Computed values

Formula  System  Method  Result
sapphire (Al₂O₃)  Ir replacing Al (IrAl), charge state -1, total spin 1/2, approximate point group C1  DD-PBE0 on HSE06 geometries  net spin on all the Al atoms 0.00 electrons; net spin on all the Ir atoms 0.74 electrons; net spin on all the O atoms 0.26 electrons
AlN  vanadium replacing Al, charge state 0, S = 1, approximately C_3v symmetry  r2SCAN on HSE06 geometries  net spin on all the Al atoms 0.07 electrons; net spin on all the N atoms 0.10 electrons; net spin on all the V atoms 1.82 electrons